Q: What does DFT-r2SCAN give for a regular C-C bond with an added S atom near the SiO2/polar-face 4H-SiC interface (model 4) (1.1 Å into the 4H-SiC from interface 1, the Si face, (0001), of 4H-SiC against SiO2) (remark: one site in one model; the defect moves or rebonds away from this site; not checked against measurements)?
A: The passivation reaction energy (negative if exothermic) exchanging atoms with orthorhombic S8 (Fermi level at mid-gap of 4H-SiC) is 1.29 eV and the passivation reaction energy (negative if exothermic) from H2S, releasing H2 (Fermi level at mid-gap of 4H-SiC) is 1.57 eV.